formula; symmetry; theory; remark; maximum local spin moment [Bohr magnetons]; measured
Fe; Fm-3m; DFT (LDA); doubtful; 0.000; Fe (γ (fcc), Fm-3m): ordered moment 0.7 μB (for Fe, approximate, metastable γ-Fe at low temperature)